Calculated properties

Task: estimate the r2SCAN+rVV10 result for a free-standing (-111) slab of monoclinic (P21/c) ZrO2 with 6 cation layers (1 substitutional Mg (Zr site, central layers) and 1 V_O per 44 Å² supercell, clean slab) (remark: not checked against measurements).
Answer: ECN_av(Mg) 5.8, mean Mg bond distance 2.130 Å, mean net atomic charge of Mg from Bader analysis 1.70 e, distance from the O vacancy to the nearest Mg atom 2.23 Å and average change in bond vectors far from the dopants 0.05 Å